First-principles data

subsurface interstitial P under the TiN(100) surface, 1.4 P atoms/nm², most stable site 2.15 to 4.3 Å deep by rev-vdW-DF2 (remark: metastable, as a structure with a displaced host atom lies over 1 eV lower) -> frozen-host frequency of the lowest-lying of the three vibrational modes of the phosphorus atom 301 cm⁻¹, second lowest of the three P normal-mode frequencies in a rigid host 404 cm⁻¹, P local vibrational mode (LVM) frequency, highest of three, host frozen 646 cm⁻¹